r2SCAN+U predicts that tetragonal SrEuMnO4 (space group I4mm, No. 107) has a real relative permittivity (n² − k²) at 633 nm of 2.8 and an imaginary dielectric function ε_2(633 nm) of 1.2.
r2SCAN gives tetragonal RuPd4Pt15 (space group P4/mmm, No. 123) a DOS at E_F with SOC of 1.55 per eV per atom.
r2SCAN predicts that Co8Pt (space group I4/mmm) has a theoretical bandgap energy of 0.00 eV.
r2SCAN gives monoclinic CuV2Se4 (space group Pm, No. 6) a g(E_F) of 0.45 per eV per atom.